Computed values

crystal, symmetry, case, functional, result
CaPdAl4, Cmcm, -, PBEsol, enthalpy of formation -0.5 eV/atom
NaNCO, Cmcm, on the lattice of AgNCO, r2SCAN+rVV10, K0 26 GPa
MoAg, Pmma, on the lattice of MoPt, PBEsol, electronic DOS in a window of about ±0.2 eV centered on the Fermi energy 0.718 states/eV per atom; average band velocity magnitude at EF 4.462 10⁵ m/s
Ru2B3, P63/mmc, +3.38% shear strain between [11-20] and [0001], r2SCAN, computed band gap 0.0 eV